Within DFT (r2SCAN), the (110) surface of TaMnFeSn (space group F-43m) (8.6 Å film) is found to have an average nearest-neighbor distance ⟨dNN⟩ of 2.606 Å, a separation of the film's two opposite outermost atomic planes of 7.621 Å and a shortest interatomic distance of 2.535 Å.
Substitutional hafnium on the titanium site (next to 2 As, 3 Ga and 10 Ti) in Ti₁₀Ga₃As₃ (space group No. 189) (on 1 of 20 sublattice sites) was studied in DFT (r2SCAN), where its ΔE_sub equals -0.10 eV.
Within DFT (r2SCAN), Au substituting for Ni in Pd3NiGa4 (space group R3) (1 in 4) is found to have an electronic DOS in a window of about ±0.4 eV centered on the Fermi energy of 0.253 states/eV per atom.
Substitutional zirconium on the indium site (site 1 of 2) in ε-InSe (on 1 of 16 sublattice sites) was studied in rVV10 (remark: doubtful: the moment doesn't fit the electron count, so bands are partly filled on this k-mesh), where its total spin magnetic moment of the cell equals 0.778 μ_B and its largest single-site spin moment (m_max) equals 0.263 μ_B.
Within DFT (r2SCAN), Rb₂MnI₆ (space group No. 225) is found to have a lattice parameter a of 11.35 Å.
Within DD-r2SCANH, Li₂Ba₂ZrS₅ (space group No. 12) is found to have a calculated widest band gap in the vicinity of the Fermi level of 2.439 eV and a calculated highest occupied to lowest unoccupied eigenvalue gap of 2.439 eV.
Substitutional phosphorus on the selenium site in Rb₂Cd₂OSe₂ (space group No. 12) (on 1 of 8 sublattice sites) was studied in r2SCAN+D3(BJ)-ATM (remark: doubtful: it includes the strain energy of another functional's geometry), where its ΔE_sub equals 2.65 eV.
Substitutional cadmium on the copper site in chalcopyrite CuGaSe₂ (on 1 of 10 sublattice sites) was studied in DFT-PBEsol, where its ΔE_sub equals 0.65 eV.
A neutral missing magnesium atom in MgMoPd₆ (space group No. 123) (32-atom simulation cell) was studied in hybrid DFT (HSE06), where its electronic DOS in a window of about ±0.4 eV centered on the Fermi energy equals 0.367 states/eV per atom.
Within PET-OMAD-S (machine-learned potential), CaRuSn (space group No. 129) (remark: without LO-TO splitting) is found to have a maximum zone-center phonon frequency (no LO-TO splitting) of 229 1/cm.
Within hybrid DFT (HSE06), Nb2W5C7 (space group P-6m2) is found to have a ΔHf of -0.21 eV per atom.
Ti substituting for Mo in Ta4Mo2RuCo (space group R-3m) (1 in 8) was studied in DFT-PBEsol, where its ΔE_sub equals 0.57 eV.
Zr₃Ta₂AlC₂ (space group No. 156) was studied in SevenNet-0 (machine-learned potential) (remark: without LO-TO splitting), where its maximum zone-center phonon frequency (no LO-TO splitting) equals 550 1/cm.
Ir substituting for Ge in Cu2GeTe3 (space group Cm) (1 in 5) was studied in DFT (r2SCAN), where its electronic DOS in a window of about ±0.4 eV centered on the Fermi energy equals 0.271 states/eV per atom.
A (0001) film of Pt2AuSn4 (about 9 Å thick (on the ordered crystal's own axes), with Ge for the outermost Sn) was studied in DFT-PBEsol, where its average nearest-neighbor distance ⟨dNN⟩ equals 2.675 Å, its thickness d from the bottommost to the topmost atom equals 6.690 Å and its shortest interatomic distance between a substituted site and the remainder of the film equals 2.606 Å.
RbCrSe2 (space group R-3m) was studied in DFT (r2SCAN), where its lattice parameter a equals 3.862 Å and its c-axis length equals 23.09 Å.
Within DFT (r2SCAN), a neutral indium interstitial in In₃PAsSb (space group No. 115) (24-atom simulation cell) is found to have a largest displacement magnitude among host-lattice atoms of 1.893 Å.
Within hybrid DFT (HSE06), substitutional cobalt on the thallium site in NaLa₂TlTe₄ (space group No. 10) (on 1 of 4 sublattice sites) is found to have a calculated widest band gap in the vicinity of the Fermi level of 1.687 eV, a calculated highest occupied to lowest unoccupied eigenvalue gap of 1.687 eV, a total spin magnetic moment of the cell of 2 μ_B and a largest single-site spin moment (m_max) of 1.919 μ_B.
Within hybrid DFT (HSE06), a neutral missing tin atom (site 1 of 2) in PbSnO₃ (space group No. 15) (40-atom simulation cell) is found to have an average displacement of first-nearest-neighbor atoms away from the defect site of 0.245 Å and a largest displacement magnitude among host-lattice atoms of 0.919 Å.
The (001) face of CaSe₂O₅ (space group No. 15) (10.7 Å thick film) was studied in DFT (r2SCAN), where its surface energy per unit area equals 0.25 J/m2.
An isolated sheet of Sr₂SeBr₂ (space group No. 166) (2-layer stack) was studied in DFT (r2SCAN), where its IP equals 7.01 eV.
A neutral Zr-on-Y antisite (site 2 of 2) in Y2MnZrS6 (space group R3) (30-atom cell) was studied in DFT (r2SCAN) (remark: doubtful), where its total spin magnetic moment of the cell equals 14 μ_B.
Within SG4, substitutional cadmium on the magnesium site in CaMg₄Pd₂ (space group No. 136) (on 1 of 16 sublattice sites) is found to have an electronic DOS in a window of about ±0.4 eV centered on the Fermi energy of 0.427 states/eV per atom.
Within PET-MAD-S 1.6 (machine-learned potential), InAlS₂ (space group No. 46) is found to have a B0 of 35 GPa.